Simulation summary

alpha-Al2O3 [R-3c], aluminum-site nickel, charge 0, spin 1/2, about C1 symmetry, nucleus: O with 1 Ni at 1.87 Å and 3 Al at 1.87 to 2.00 Å, 1.87 Å from the atom with the most spin by DD-PBE0 on HSE06 geometries -> ¹⁷O hyperfine coupling (Axx + Ayy + Azz)/3 2.75 MHz, ¹⁷O anisotropic HFCC A_aniso (A∥ = A_iso + 2A_aniso) 6.19 MHz, ¹⁷O quadrupole coupling constant -5.66 MHz, integrated spin magnetization in the atom's Voronoi volume -0.046 electrons
ferroelectric orthorhombic HfO2, hafnium-site aluminum adjacent to hafnium-site yttrium, charge -1, spin 1/2, about C1 symmetry, nucleus: O with 1 Al at 1.99 Å, 2 Hf at 2.06 to 2.19 Å and 1 O at 2.28 Å, 2.28 Å from the atom with the most spin by HSE (remark: this charge is never the stable one; the electron may be partly the host's own) -> ¹⁷O hyperfine coupling (Axx + Ayy + Azz)/3 -52.4 MHz, ¹⁷O anisotropic HFCC A_aniso (A∥ = A_iso + 2A_aniso) -43.0 MHz, ¹⁷O quadrupole coupling constant -3.21 MHz, quadrupolar asymmetry parameter ηQ 0.32, integrated spin magnetization in the atom's Voronoi volume 0.258 electrons, s-orbital spin population in the atom's PAW sphere 0.008 electrons
m-ZrO2, oxygen-site carbon adjacent to zirconium-site gallium, charge 0, spin 1/2, on the O site with 3 Zr at a mean 2.09 Å, about C1 symmetry, nucleus: O with 3 Zr at 2.03 to 2.18 Å, 2.98 Å from the atom with the most spin by PBEsol on HSE06 geometries (remark: this charge is never the stable one) -> ¹⁷O hyperfine coupling (Axx + Ayy + Azz)/3 -6.13 MHz, ¹⁷O anisotropic HFCC A_aniso (A∥ = A_iso + 2A_aniso) -2.56 MHz, ¹⁷O quadrupole coupling constant 0.47 MHz, integrated spin magnetization in the atom's Voronoi volume 0.021 electrons
ZrHfO4 [Pc], hafnium-site strontium adjacent to an oxygen vacancy, polar orthorhombic phase, Hf and Zr in alternate (001) planes, charge +1, spin 1/2, on the O site with 2 Hf and 1 Zr at a mean 2.11 Å, about C1 symmetry, nucleus: O with 1 Hf at 2.11 Å, 2 Zr at 2.17 to 2.18 Å and 1 Sr at 2.72 Å, 2.67 Å from the atom with the most spin by PBEsol on HSE06 geometries (remark: this charge is never the stable one) -> ¹⁷O hyperfine coupling (Axx + Ayy + Azz)/3 -4.93 MHz, ¹⁷O anisotropic HFCC A_aniso (A∥ = A_iso + 2A_aniso) -4.66 MHz, integrated spin magnetization in the atom's Voronoi volume 0.028 electrons